DFT results

Compound; Space group; Case; Method; Remark; Surface energy [J/m²]
ScIn(AsO4)2; C2/m; (112) surface; r2SCAN; -; 0.63
La2AlGe2; Immm; (011) surface; r²SCAN+rVV10; -; 1.07
Sc8As4S3; C2/m; (001) surface; r2SCAN; -; 0.69
(100) Sc₆Ga₂O surface; Fm-3m, #225; -; r²SCAN+rVV10; -; 1.39
(10-1) ZrNb₅C₆ surface; C2/m, #12; -; r2SCAN; -; 1.60
(001) Na₂Mg₅InSn₂ surface; I4/mmm, #139; -; r2SCAN; -; 0.22
(100) Sr₄Sb₂Te surface; I-42d, #122; -; r2SCAN; perhaps lowered by a distortion; 0.54
(101) Ag₈Cd₃AuGe₄Te₁₂Se₄ surface; Cm, #8; -; r²SCAN+rVV10; -; 0.46
(122) ordered CdTe₀.₇₅Se₀.₂₅ surface; Pmm2, #25; -; r2SCAN; -; 0.28
ZrMoP; P-62m; (11-21) surface; r2SCAN; -; 2.25
W7Mo24Ge; Fm-3m; (110) surface; r2SCAN; -; 3.04
(0001) Pd₆Te surface; R-3m, #166; -; r²SCAN+rVV10; -; 1.33